FeRb3O3 (C2/m) by r²SCAN+U → mean on site force constant (Rb) 46 N/m, mean on site force constant (Fe) 321 N/m, mean on site force constant (O) 132 N/m
cadmium metaarsenate (P-31m) by DFT (r2SCAN) → mean on site force constant (Cd) 117 N/m, mean on site force constant (As) 595 N/m, mean on site force constant (O) 283 N/m
Pt2AgSe3 (P-3m1) by DFT (r2SCAN) → mean on site force constant (Ag) 48 N/m, mean on site force constant (Pt) 240 N/m, mean on site force constant (Se) 156 N/m
Ca6CoC2N7 (P21212) by DFT (r2SCAN) → mean on site force constant (Ca) 119 N/m, mean on site force constant (Co) 222 N/m, mean on site force constant (C) 859 N/m, mean on site force constant (N) 337 N/m
molybdenum dioxide (Fm-3m) by r²SCAN+U → mean on site force constant (Mo) 398 N/m, mean on site force constant (O) 261 N/m
maleevite (BaSi2B2O8) by DFT (r2SCAN) → mean on site force constant (Ba) 102 N/m, mean on site force constant (Si) 776 N/m, mean on site force constant (B) 480 N/m, mean on site force constant (O) 387 N/m
Mg2GeSe4 (I-42m) by r²SCAN+rVV10 → mean on site force constant (Mg) 96 N/m, mean on site force constant (Ge) 227 N/m, mean on site force constant (Se) 122 N/m
TaAlSrO5 (C2/c) by DFT (r2SCAN) → mean on site force constant (Sr) 128 N/m, mean on site force constant (Al) 420 N/m, mean on site force constant (Ta) 517 N/m, mean on site force constant (O) 244 N/m
RhAgF6 (P21/c) by DFT (r2SCAN) → mean on site force constant (Ag) 146 N/m, mean on site force constant (Rh) 737 N/m, mean on site force constant (F) 137 N/m
Mn3Co2O8 (Pmn21) by r²SCAN+U → mean on site force constant (Co) 187 N/m, mean on site force constant (Mn) 470 N/m, mean on site force constant (O) 244 N/m
Mo3Cs2O10 (C2/c) by DFT (r2SCAN) → mean on site force constant (Cs) 29 N/m, mean on site force constant (Mo) 836 N/m, mean on site force constant (O) 262 N/m
SrScO5As (C2/c) by DFT (r2SCAN) → mean on site force constant (Sr) 117 N/m, mean on site force constant (Sc) 250 N/m, mean on site force constant (As) 780 N/m, mean on site force constant (O) 238 N/m